Computed values

Ti2NbCN2 in Immm, Mo substituting for Ti, 25% Mo by PBE → density of states within about 0.4 eV of the Fermi energy 0.402 states/eV per atom
Mo6C5 in C2/m, (110) surface, 8.9 Å film by PBE → surface energy 1.79 J/m2
CaCl2 in Fm-3m, neutral Ca vacancy, 24-atom cell by r²SCAN (remark: doubtful: the moment doesn't fit the electron count, so bands are partly filled on this k-mesh) → cell spin magnetic moment 1.335 μ_B, largest local spin magnetic moment μ_spin 0.093 μ_B
InGaSSe in R3m, #160 by PBE+D3(BJ) → hole effective mass mh* harmonically averaged over directions 0.281 m0
InGaSe2 in Pm, #6, free-standing 2D crystal, 1 layer thick by PBE+D3(BJ) → VBM depth below vacuum 5.81 eV
MoPt2Si3 in Pmc2_1, #26, Zn atom occupying a Pt lattice site (Zn_Pt) (5-fold site), substituted fraction x = 1/8 by PBE → density of states within about 0.4 eV of the Fermi energy 0.263 states/eV per atom
AgCu(11-20) surface in P3m1, #156, 5.5-Å-thick slab by PET-OMat-S (machine-learned potential) → surface energy 1.02 J/m2
Cu in Fm-3m by revPBE → density of states within about 0.2 eV of the Fermi energy 0.300 states/eV per atom, average Fermi velocity 10.88 10⁵ m/s
AlInPO5 in P1, #1 by revPBE+D3(BJ) → calculated Eg 3.14 eV
Ge(001) surface, d_slab = 11.5 Å, hydrogen termination by HSE06 → calculated Eg 1.52 eV
CuAl2-type CrSb2(101) surface, 10.8-Å-thick slab by PBE → magnetization M 0.75 μB per atom
VPtSi in F-43m, #216, neutral vanadium vacancy (Vac_V), 24-atom supercell, referenced to the pure elements by PBEsol → defect formation enthalpy ΔHf 0.14 eV
Cs2Y2Hg2SeS5 in Amm2 by PBEsol → V/N 28.4 A^3/atom
Al8As7Sb in C2, #5, Sn atom occupying an Al lattice site (Sn_Al) (site 2 of 4), substituted fraction x = 1/16 by PBEsol → substitution energy E_sub 1.48 eV
AlN, Si atom occupying an Al lattice site (Si_Al) in a sheet, substituted fraction x = 1/16 by LDA → substitution energy E_sub 1.43 eV
Sn3CuO4 in P4mm, #99, neutral Cu vacancy (V_Cu), supercell size: 32 atoms by PBE+D3(BJ) → mean radial shift ⟨Δr⟩ of the defect's first neighbours (negative if inward) 0.043 Å, maximum host-atom displacement 0.190 Å